Calculated properties

Within r²SCAN, substitutional Ga on the Hg site (GaHg) in ordered Mg₀.₂₅Hg₀.₂₅Zn₀.₅Te (I-4, #82) (1/4 substitution) is found to have a lattice constant a of 6.373 Å, a lattice constant c of 12.39 Å, an average of the 4 shortest interatomic distances from the doping site of 2.801 Å and a relative change in volume per atom of -0.090 %.
Within PBEsol, the Ag₂SnTe₃(110) surface (Cmc2₁, #36) (13.5 Å thick film) is found to have an E_vac − E_CBM of 4.61 eV.